Calculated properties

Formula & Symmetry & Case & Method & Remark & Result \\
\hline
Mg2ScSn & P4/mmm & - & r2SCAN & - & phonon resistivity ρ$_{ph}$ perpendicular to c at T = 300 K 9.524 μΩ-cm; phonon resistivity ρ$_{ph}$ parallel to c at T = 300 K 11.51 μΩ-cm; e-ph coupling constant 0.167; electronic MFP λ$_{e}$ (T = 300 K) 17.65 nm \\
Sc$_{3}$Ru$_{2}$Ni & P4/mmm, no. 123 & - & r2SCAN & - & phonon resistivity ρ$_{ph}$ perpendicular to c at T = 300 K 7.802 μΩ-cm; phonon resistivity ρ$_{ph}$ parallel to c at T = 300 K 5.535 μΩ-cm; e-ph coupling constant 0.122; electronic MFP λ$_{e}$ (T = 300 K) 23.36 nm \\
Hf$_{3}$Ru$_{2}$Ir & P4/mmm, no. 123 & - & r2SCAN & - & phonon resistivity ρ$_{ph}$ perpendicular to c at T = 300 K 27.37 μΩ-cm; phonon resistivity ρ$_{ph}$ parallel to c at T = 300 K 36.72 μΩ-cm; e-ph coupling constant 0.508; electronic MFP λ$_{e}$ (T = 300 K) 6.885 nm \\
NbTiC & P4/nmm, no. 129 & - & r2SCAN & doubtful & phonon resistivity ρ$_{ph}$ perpendicular to c at T = 300 K 29.15 μΩ-cm \\
Nb$_{3}$Ni$_{2}$ & I4/mmm, no. 139 & - & r2SCAN & - & phonon resistivity ρ$_{ph}$ perpendicular to c at T = 300 K 22.30 μΩ-cm; phonon resistivity ρ$_{ph}$ parallel to c at T = 300 K 46.92 μΩ-cm; e-ph coupling constant 0.614; electronic MFP λ$_{e}$ (T = 300 K) 4.161 nm \\
Sc$_{3}$Cu$_{3}$SiGe$_{2}$ & P$\bar{6}$2m, no. 189 & - & r2SCAN & doubtful & phonon resistivity ρ$_{ph}$ perpendicular to c at T = 300 K 63.18 μΩ-cm; phonon resistivity ρ$_{ph}$ parallel to c at T = 300 K 23.42 μΩ-cm; e-ph coupling constant 0.110; electronic MFP λ$_{e}$ (T = 300 K) 14.33 nm \\
YTi$_{3}$ & P6$_{3}$/mmc, no. 194 & - & r2SCAN & - & phonon resistivity ρ$_{ph}$ perpendicular to c at T = 300 K 60.84 μΩ-cm; phonon resistivity ρ$_{ph}$ parallel to c at T = 300 K 85.47 μΩ-cm; e-ph coupling constant 0.539; electronic MFP λ$_{e}$ (T = 300 K) 2.958 nm \\
NbPt$_{2}$Al & P4/mmm, no. 123 & - & r2SCAN & - & phonon resistivity ρ$_{ph}$ perpendicular to c at T = 300 K 18.12 μΩ-cm; phonon resistivity ρ$_{ph}$ parallel to c at T = 300 K 22.71 μΩ-cm; e-ph coupling constant 0.592; electronic MFP λ$_{e}$ (T = 300 K) 7.346 nm \\
Zr$_{5}$TiN$_{6}$ & P$\bar{6}$m2, no. 187 & - & PBEsol & - & phonon resistivity ρ$_{ph}$ perpendicular to c at T = 300 K 27.30 μΩ-cm; phonon resistivity ρ$_{ph}$ parallel to c at T = 300 K 8.751 μΩ-cm; e-ph coupling constant 0.339; electronic MFP λ$_{e}$ (T = 300 K) 9.564 nm \\
CuInSn & P42/mmc & - & r2SCAN & - & phonon resistivity ρ$_{ph}$ perpendicular to c at T = 300 K 7.886 μΩ-cm; phonon resistivity ρ$_{ph}$ parallel to c at T = 300 K 8.841 μΩ-cm; e-ph coupling constant 0.410; electronic MFP λ$_{e}$ (T = 300 K) 13.38 nm \\
PtCd$_{5}$ & P$\bar{6}$2m, no. 189 & - & r2SCAN & - & phonon resistivity ρ$_{ph}$ perpendicular to c at T = 300 K 9.337 μΩ-cm; phonon resistivity ρ$_{ph}$ parallel to c at T = 300 K 7.887 μΩ-cm; e-ph coupling constant 0.391; electronic MFP λ$_{e}$ (T = 300 K) 12.92 nm \\
SrTiPt$_{2}$Al & I$\bar{4}$m2, no. 119 & - & r2SCAN & - & phonon resistivity ρ$_{ph}$ perpendicular to c at T = 300 K 64.63 μΩ-cm; phonon resistivity ρ$_{ph}$ parallel to c at T = 300 K 152.2 μΩ-cm; e-ph coupling constant 0.598; electronic MFP λ$_{e}$ (T = 300 K) 2.296 nm \\
Hf$_{2}$TiAl & P4/mmm, no. 123 & - & r2SCAN & - & phonon resistivity ρ$_{ph}$ perpendicular to c at T = 300 K 45.06 μΩ-cm; phonon resistivity ρ$_{ph}$ parallel to c at T = 300 K 46.01 μΩ-cm; e-ph coupling constant 0.476; electronic MFP λ$_{e}$ (T = 300 K) 3.313 nm \\
Sc$_{3}$Zr & P$\bar{6}$m2, no. 187 & - & PBEsol & doubtful & phonon resistivity ρ$_{ph}$ perpendicular to c at T = 300 K 125.3 μΩ-cm; phonon resistivity ρ$_{ph}$ parallel to c at T = 300 K 54.98 μΩ-cm; e-ph coupling constant 0.924; electronic MFP λ$_{e}$ (T = 300 K) 1.335 nm \\
LaAgNiZn & R3m, no. 160 & fixed LaRhNiZn cell & PBEsol & - & phonon resistivity ρ$_{ph}$ perpendicular to c at T = 300 K 17.79 μΩ-cm; phonon resistivity ρ$_{ph}$ parallel to c at T = 300 K 48.15 μΩ-cm; e-ph coupling constant 0.448; electronic MFP λ$_{e}$ (T = 300 K) 6.088 nm \\
Au$_{2}$AgAl & P4/mmm, no. 123 & fixed Au$_{2}$AgZn cell & PBEsol & - & phonon resistivity ρ$_{ph}$ perpendicular to c at T = 300 K 5.553 μΩ-cm; phonon resistivity ρ$_{ph}$ parallel to c at T = 300 K 6.215 μΩ-cm; e-ph coupling constant 0.299; electronic MFP λ$_{e}$ (T = 300 K) 18.09 nm \\